* BiCuOTe [P4/nmm], under biaxial strain of +1% in the (001) plane: DFT (PBE) volume 20 Å³/atom